{"compound": "tetragonal RhIr2Al3", "space_group": "P4/mmm, #123", "method": "r²SCAN", "average DOS within approximately ±0.2 eV of the Fermi level [states/eV per atom]": 0.207, "intraband plasma frequency ωp (isotropic average) [eV]": 4.284, "in-plane Drude plasma frequency [eV]": 4.309, "bare c-axis plasma frequency ωp,c [eV]": 4.234, "orientationally averaged ρλ figure of merit [10⁻¹⁶ Ω m²]": 21.80, "basal-plane ρλ [10⁻¹⁶ Ω m²]": 20.19}
{"compound": "tetragonal LaCo2PbSi", "space_group": "I4mm, #107", "method": "LDA", "average DOS within approximately ±0.2 eV of the Fermi level [states/eV per atom]": 0.799}